First-principles data

formula, space group, case, method, remark, result
tungsten substituted on the Hf sublattice and paired with a neighbouring S vacancy in free-standing 1T-HfS2 monolayer, -, -, r2SCAN+rVV10, an unsure charge correction; such values missed their lab check, (1-/2-) double acceptor level above the valence band 2.22 eV; (1-/2-) double acceptor level below the conduction band -0.59 eV; (-1/-2) charge transition level relative to the vacuum level -4.49 eV
wurtzite AlN, P63mc, "Ga on Al's site next to interstitial H, charge -1, Cs symmetry, local vibrational mode: the 3rd highest of 3", PBEsol at r2SCAN's lattice, -, harmonic frequency ω 1332 cm^-1
"amorphous mixed oxide of indium, gallium and zinc in the atomic proportions 2:3:1", -, "Ga atom (bonded to 4 O; 2.59 Å from the defect) at interstitial H (charge +1; as a hydroxyl; nearest metals Ga at 2.4 Å, Ga at 2.6 Å, In at 2.7 Å, Ga at 2.8 Å and Ga at 3.0 Å)", DFT-r2SCAN, such values missed their lab check; a learned potential made the glass, ⁷¹Ga QCC (C_Q) 20.1 MHz; quadrupolar asymmetry parameter ηQ 0.81
pristine Pd(111), -, "ordered monolayer of the amine C12H27N (R-NH2 → RNH2*, R = dodecyl), coverage 3.81 molecules nm⁻², 1 per surface cell", rev-vdW-DF2, not checked against measurements; r2SCAN+rVV10's magnetism here may be an artefact, "average reaction energy per adsorbate (uncoated surface and gas as reference, negative = favourable) -1.94 eV; area-normalized reaction energy with respect to the uncoated substrate and the vapor (negative values favorable) -7.4 eV/nm²; work function of the unfunctionalized surface 5.59 eV"
aqueous [Cr(C2H5O7P2)(OH)(H2O)3]⁻, -, "octahedral, quartet, ligand bound by 2 phosphoryl O, protonated at alcohol O and phosphoryl O; ligand, in any protonation state: 1-hydroxyethane-1,1-diphosphonate", B3LYP-D4/C-PCM with no outer waters, -, r_min(Cr–O_phosphoryl) 1.928 Å; longest Cr–O bond to the ligand's phosphoryl groups 1.953 Å; Cr–O(hydroxo) bond length 1.929 Å; distance from Cr to the nearest coordinated water oxygen 2.064 Å; largest Cr–Ow bond distance 2.076 Å
ordered Hf0.5Zr0.5O2, Pc, "substitutional scandium impurity at the hafnium site adjacent to a substitutional tantalum impurity at the hafnium site (Sc_Hf–Ta_Hf), chemically ordered alloy, most stable configuration at every charge state", DFT-r2SCAN, not checked against measurements, "relaxation volume in charge state 0 -2.9 Å^3; strain derivative of the formation energy in charge state 0 under tensile biaxial strain in the (001) plane 55 meV/%; formation energy change per unit tensile strain under [100] uniaxial stress, defect charge 0 12 meV/%"
amorphous Si3N4 with 4.3 NH2 and 4.3 NH per nm², -, "band of the Si-N stretch of NH2 bonded to Si (3 modes per cell) at the reacting site before the step N-H* + Hf(NMe2)4 → N-Hf(NMe2)3* + HNMe2, 1.2 nm² cell", DFT-PBEsol, "not checked against measurements; one small patch, and a learned potential made the glass; rough, from few k-points", "infrared band strength per cell, summed over the two in-plane axes 96 km/mol"
hydroxyl-covered m-ZrO2(-111) bearing 4.5 bridging OH/nm², -, "ordered monolayer of the silanetriol C8H20O3Si (O-H* + R-Si(OH)3 → O-Si(OH)2R* + H2O, R = octyl), coverage 4.51 molecules nm⁻², 2 per surface cell", optB88-vdW on rev-vdW-DF2 geometries, this kind of calculation missed its lab check; such changes were mostly too negative; the silanes aren't cross-linked; includes a rearrangement of the surface, "work function change upon coating (vacuum level shift, no band bending) 0.01 eV"
amorphous In-Zn oxide (In:Zn = 2:1), -, "H atom (of a hydroxyl; nearest O at 0.971 and 2.10 Å; its O has Zn at 2.03 Å (which has 5 O), Zn at 2.05 Å (4 O), Zn at 2.18 Å (6 O)) at interstitial H (charge -1; as a hydroxyl; nearest metals Zn at 2.4 Å, Zn at 2.5 Å, Zn at 2.5 Å, Zn at 2.6 Å and In at 3.0 Å)", HSE06 on r2SCAN geometries, "such values missed their lab check, which had only other elements; a learned potential made the glass; it may ionize in a larger cell; metals trap two of the electrons, and in HSE06 such forms are almost never as stable as charge +1", NQCC C_Q for ²H 0.281 MHz; quadrupolar asymmetry parameter ηQ 0.06
"aqueous conversion of [Sb(C10H13N2O8)] (roughly square pyramidal, singlet, ligand bound by 2 amine N and 3 carboxyl O, protonated at carboxyl O) to [Sb(C10H13N2O8)(H2O)] (pentagonal pyramidal, singlet, ligand bound by 2 amine N and 3 carboxyl O, protonated at carboxyl O)", -, "balanced by liquid water; ligand, in any protonation state: ethylenediaminetetraacetate", r2SCAN-D4/SMD//B3LYP-D4 with no outer waters, not checked against measurements, standard Gibbs energy difference (products − reactants) at 25 °C 26.3 kJ mol⁻¹
CH3N* dissociating to CH3* + N* on Al/Cu-terminated θ-CuAl2(101), -, -, harmonic transition-state theory on rev-vdW-DF2, this method missed its lab check on barriers; the surface itself rearranges; a lower minimum than the products' lies just after the saddle, log10 of the backward rate constant in site⁻¹ s⁻¹ at 300 °C and unit coverages -7.7
"Si(CH3)2(OH)-OH + H2O reaction (aqueous, H3PO4-assisted, Si-O cleavage, low-k OSG cluster model)", -, "3 more waters included explicitly, 1 mol dm⁻³ etchant, proceeds directly with no adduct", PBE0-D3(BJ)/SMD//B3LYP-D4, this method missed its lab check; the change with temperature is unreliable, lg(k/s⁻¹) per bond from Eyring theory at 80 °C and c(etchant) = 1 mol/L -1.5; lg(k/s⁻¹) per bond from Eyring theory at 160 °C and c(etchant) = 1 mol/L -0.6
"amorphous Si2N2O terminated with 1.7 NH2, 3.4 OH and 3.4 NH groups per nm²", -, "etch step (*N)(*O)2Si(OH) + H2O(g) → (*O)2Si(OH)2 + *NH (H2O breaking the Si-N back bond, with a neighbouring group of the surface as the proton's relay), reaction site: Si, initial bonds to O: 1.62, 1.63 and 1.63 Å, to N: 1.71 Å, bond broken: 1.71 Å, cell area: 1.18 nm²", HSE06-D3(BJ)//r2SCAN+rVV10, "r2SCAN+rVV10 missed its lab check on barriers; a higher saddle may lie on the way; a lower path may exist; its edge-sharing tetrahedra may be unusually reactive; one patch of a glass that a learned potential made; one site of one small amorphous model; the surface is metastable, as it has a lower form", barrier height ΔE‡ above the adsorbed pre-reaction complex 1.37 eV; saddle-point energy relative to the separated-reactant asymptote 0.41 eV; energy barrier for the reverse reaction 0.74 eV
monoclinic hafnium oxide, P21/c, "substitutional calcium impurity at the hafnium site adjacent to an oxygen-site vacancy (Ca_Hf–V_O), at the O site with 3 Hf neighbors (average distance 2.08 Å), spin moment 1 μB in the -1 charge state and 0 μB in the -2 charge state, with the -2 charge state in a metastable structure", DFT-HSE06, such values missed their lab check, "Franck–Condon relaxation energy in charge state -1 after a vertical transition from charge state -2 0.94 eV; Huang–Rhys factor in charge state -1, starting from the geometry of charge state -2 27; effective mode energy in charge state -1, one-dimensional -1/-2 configuration coordinate 28 meV; Franck–Condon relaxation energy in charge state -2 after a vertical transition from charge state -1 0.87 eV; Huang–Rhys factor in charge state -2, starting from the geometry of charge state -1 25; effective mode energy in charge state -2, one-dimensional -1/-2 configuration coordinate 27 meV"
"amorphous mixed oxide of indium, gallium and zinc in the atomic proportions 3:1:2", -, "O atom (bonded to 3 In and 1 Ga; to 2 In and 1 Ga without the defect; 2.97 Å from the defect) at an O vacancy with one H 2.3 Å away (charge -1; as H on metal; the missing O was bonded to 3 In and 1 Ga; the metals nearest to the vacant site are Ga at 1.8 Å, In at 2.1 Å, In at 2.3 Å, In at 2.7 Å and Zn at 3.0 Å)", LAK on r2SCAN geometries, "such values missed their lab check; a learned potential made the glass; the structure isn't a minimum in HSE06; it may ionize in a larger cell; metals trap two of the electrons, and in HSE06 such forms are almost never as stable as charge +1", ¹⁷O quadrupole coupling constant (C_Q) 2.50 MHz
"amorphous mixed oxide of indium, gallium and zinc in the atomic proportions 1:4:1", -, "O atom (bonded to 3 Ga; 2.84 Å from the defect) at interstitial H (charge -1; as H on metal; nearest metals Ga at 1.6 Å, Zn at 2.4 Å, Ga at 2.8 Å, Zn at 2.9 Å and Ga at 3.0 Å)", DFT-r2SCAN, "such values missed their lab check; a learned potential made the glass; usually not the lowest form at this charge; the sign means little, as η is near 1", ¹⁷O quadrupole coupling constant (C_Q) 3.87 MHz; quadrupolar asymmetry parameter ηQ 0.95